{"formula": "Q³ α-cristobalite SiO2(101) surface (4.9 SiOH nm⁻²)", "case": "band of the symmetric Si-C stretch of CH3 bonded to Si (mixed with the symmetric Si-O stretch of O bonded to two Si; one mode per cell) at the reacting site before the step O-SiMe3* + [AlMe2(OiPr)]2 → O-Al2Me3(OiPr)2* + SiMe4 (earlier: SiMe3(NMe2) binds at O-H and loses NMe2 as HNMe2), cell covering 1.6 square nanometres", "xc": "r2SCAN+rVV10", "mean length of the bonds involved in the stretch [angstrom]": 1.860, "Cartesian interatomic force constant along the bond [eV/Å²]": 15.3}